[PBEsol on HSE06 geometries] HfO2 in Pca21, Mg on Hf's site next to N on O's site, charge +2, spin 1/2, on the O site with 3 Hf at a mean 2.10 Å, about C1 symmetry, nucleus: Hf with 7 O at 2.08 to 2.28 Å, 3.02 Å from the atom with the most spin (remark: the electron may be partly the host's own; the isotropic part lacks core polarization): Hf-177 isotropic HFCC = 37.9 MHz, ¹⁷⁷Hf anisotropic hyperfine parameter b (A∥ = a + 2b) = 3.69 MHz